r²SCAN+rVV10 run on bare Ni(111), surface Ni atom (bonded to 9 Ni, and to O and C of the adsorbate; 0.1 Å above the adsorbate-free surface's top heavy atom) beside the adsorbed product of the step CoCp(CO)2 → Co(C5H5)(CO)* + CO*, coverage 1.20 per nm² (remark: the product may have lower forms) finished: min. Ni-Ni bond distance = 2.42 Å, max. Ni-Ni bond distance = 2.52 Å, distance from surface Ni to the bonded O atom of the adsorbate = 2.03 Å, distance from surface Ni to the bonded C atom of the adsorbate = 2.17 Å